DFT results

[PET-OMat-S (machine-learned potential)] tetragonal PdCoGe (100) in P4/nmm, No. 129, 8.9 Å thick film: surface energy = 1.47 J/m²
[MACE-MPA-0 (machine-learned potential)] γ-molybdenum monocarbide (11-20) in P-6m2, No. 187, 4.4 Å thick film: surface energy = 3.13 J/m²